First-principles data

crystal, case, theory, remark, result
"near-interface dangling-bond defect on a C atom bonded to three Si atoms, in SiO2 on the polar (0001)/(000-1) surfaces of 4H-SiC", "0.8 Å into the 4H-SiC from interface 2, the C face, (000-1), of 4H-SiC against SiO2, total charge +1, reaction: among the atoms of C-H + H on an anion, a step that breaks O-H and forms C-H", HSE06 + transition-state theory with a kT/h prefactor, one path at one site in one model; a more direct path may be much lower; the reactants have a lower arrangement; this method missed its lab check, "common logarithm of the forward rate coefficient in s⁻¹, with zero-point correction, at 125 °C -3.5; common logarithm of the forward rate coefficient in s⁻¹, with zero-point correction, at 400 °C 3.5"
O dangling bond (backed by one Si) near the interface of SiO2 on Si0.5Ge0.5(001) strained to Si, "5.3 Å into the amorphous SiO2 from interface 1, total charge 0, reaction: O-H + H′2 → O-H′ + HH′", HSE06 + transition-state theory with a kT/h prefactor, one path at one site in one model; the reactants have a lower arrangement; this method missed its lab check, "common logarithm of the forward rate coefficient in s⁻¹, with zero-point correction, at 125 °C -21.8; common logarithm of the forward rate coefficient in s⁻¹, with zero-point correction, at 400 °C -7.4"
Ge dangling-bond center with three Ge-O back bonds near the interface of nitrided GeO2 on (001)-oriented Ge, "5.1 Å into the amorphous GeO2 from interface 1, total charge 0, reaction: Ge• + HCl → Ge-Cl + H", r2SCAN + transition-state theory with a kT/h prefactor, "one path at one site in one model; the released atom ends up bonded, not free; not checked against measurements", "common logarithm of the forward rate coefficient in s⁻¹, with zero-point correction, at 125 °C 3.9; common logarithm of the forward rate coefficient in s⁻¹, with zero-point correction, at 400 °C 7.8; common logarithm of the zero-point-corrected back-reaction rate in s⁻¹ at 125 °C 1.0; common logarithm of the zero-point-corrected back-reaction rate in s⁻¹ at 400 °C 6.1"
"V_O near the SiO2/Si(001) interface, model 3", "0.1 Å into the amorphous SiO2 from interface 1, total charge 0, reaction: Si-Si + H2O → Si-OH + H-Si", HSE06 + transition-state theory with a kT/h prefactor, one path at one site in one model; not checked against measurements, "common logarithm of the forward rate coefficient in s⁻¹, with zero-point correction, at 125 °C -7.1; common logarithm of the forward rate coefficient in s⁻¹, with zero-point correction, at 400 °C 1.3; common logarithm of the zero-point-corrected back-reaction rate in s⁻¹ at 125 °C -17.0; common logarithm of the zero-point-corrected back-reaction rate in s⁻¹ at 400 °C -4.6"